First-principles data

a-In-Zn-O (cation ratio In:Zn = 5:1), In atom (bonded to 5 O and 1 H; to 6 O without the defect; 1.99 Å from the defect) at interstitial H (charge -1; as H on metal; nearest metals In at 1.9 Å, In at 2.0 Å, In at 2.9 Å, In at 3.1 Å and In at 3.3 Å)
functional: HSE06 on r2SCAN geometries
remark: such values missed their lab check, which had only other elements; a learned potential made the glass; usually not the lowest form at this charge; includes a lasting rearrangement of the glass
¹¹⁵In quadrupolar coupling constant C_Q: -170 MHz

amorphous indium gallium zinc oxide with an atomic ratio of In:Ga:Zn = 4:1:1, In atom (bonded to 6 O at 2.09 to 2.30 Å), melt-quench model no. 5, without defects
functional: LAK on r2SCAN geometries
remark: such values missed their lab check, which had only other elements; a learned potential made the glass; the sign means little, as η is near 1
¹¹⁵In quadrupolar coupling constant C_Q: 161 MHz

amorphous indium gallium zinc oxide with an atomic ratio of In:Ga:Zn = 3:2:1, In atom (bonded to 6 O at 2.04 to 2.35 Å) (the lower in coupling of 2 such), melt-quench model no. 5, without defects
functional: r2SCAN with semicore states
remark: such values missed their lab check, which had only other elements; a learned potential made the glass; the sign means little, as η is near 1
¹¹⁵In quadrupolar coupling constant C_Q: 220 MHz

a-In-Zn-O (cation ratio In:Zn = 2:1), In atom (neighbours O at 2.03, 2.12, 2.18, 2.24 and 2.26 Å; nearest metal In at 3.08 Å; 3.99 Å from the defect) at an O vacancy (charge +2; the missing O was bonded to 3 In and 1 Zn; nearest metals Zn at 2.1 Å, In at 2.4 Å, In at 2.5 Å, In at 3.0 Å and Zn at 3.7 Å)
functional: r2SCAN
remark: such values missed their lab check, which had only other elements; a learned potential made the glass; includes a lasting rearrangement of the glass
¹¹⁵In quadrupolar coupling constant C_Q: 351 MHz
asymmetry parameter η of the electric field gradient tensor: 0.44

amorphous indium gallium zinc oxide with an atomic ratio of In:Ga:Zn = 10:1:1, In atom (bonded to 5 O; to 6 O without the defect; 2.47 Å from the defect) at an O vacancy (charge +2; the missing O was bonded to 2 In and 1 Zn; nearest metals Zn at 1.7 Å, In at 2.5 Å, In at 2.6 Å, In at 3.4 Å and In at 3.5 Å)
functional: r2SCAN
remark: such values missed their lab check, which had only other elements; a learned potential made the glass
¹¹⁵In quadrupolar coupling constant C_Q: 168 MHz
asymmetry parameter η of the electric field gradient tensor: 0.53

amorphous indium gallium zinc oxide with an atomic ratio of In:Ga:Zn = 2:3:1, In atom (bonded to 5 O at 2.11 to 2.26 Å), melt-quench model no. 6, without defects
functional: LAK on r2SCAN geometries
remark: such values missed their lab check, which had only other elements; a learned potential made the glass; the sign means little, as η is near 1
¹¹⁵In quadrupolar coupling constant C_Q: 155 MHz

a-In-Ga-O (cation ratio In:Ga = 2:1), In atom (neighbours O at 2.14, 2.17, 2.19, 2.23, 2.30 and 2.34 Å; nearest metal In at 3.10 Å; 2.68 Å from the defect) at interstitial H (charge +1; as a hydroxyl; nearest metals In at 2.4 Å, In at 2.4 Å, In at 2.7 Å, Ga at 2.7 Å and Ga at 2.9 Å)
functional: r2SCAN
remark: such values missed their lab check, which had only other elements; a learned potential made the glass
¹¹⁵In quadrupolar coupling constant C_Q: 52 MHz
asymmetry parameter η of the electric field gradient tensor: 0.50

amorphous In2O3, In atom (bonded to 6 O; 3.63 Å from the defect) at interstitial H (charge +1; as a hydroxyl; nearest metals In at 2.4 Å, In at 2.4 Å, In at 2.5 Å, In at 2.7 Å and In at 3.5 Å)
functional: HSE06 on r2SCAN geometries
remark: such values missed their lab check, which had only other elements; a learned potential made the glass; the structure isn't a minimum in HSE06
¹¹⁵In quadrupolar coupling constant C_Q: 316 MHz

a-In-Ga-O (cation ratio In:Ga = 3:1), In atom (neighbours O at 2.11, 2.16, 2.16, 2.20, 2.20 and 2.24 Å; nearest metal In at 3.17 Å; 2.71 Å from the defect) at interstitial H (charge +1; as a hydroxyl; nearest metals In at 2.5 Å, In at 2.7 Å, In at 2.9 Å, In at 3.0 Å and In at 3.1 Å)
functional: LAK on r2SCAN geometries
remark: such values missed their lab check, which had only other elements; a learned potential made the glass
¹¹⁵In quadrupolar coupling constant C_Q: -147 MHz
asymmetry parameter η of the electric field gradient tensor: 0.59

amorphous In-Ga oxide (In:Ga = 1:1), In atom (bonded to 5 O and 1 H; to 6 O without the defect; 2.06 Å from the defect) at an O vacancy holding two H (charge 0; as two H on metals; the missing O was bonded to 2 In and 1 Ga; nearest metals Ga at 1.7 Å, In at 2.2 Å, In at 2.2 Å, In at 3.6 Å and Ga at 3.7 Å)
functional: HSE06 on r2SCAN geometries
remark: such values missed their lab check, which had only other elements; a learned potential made the glass; the sign means little, as η is near 1
¹¹⁵In quadrupolar coupling constant C_Q: -311 MHz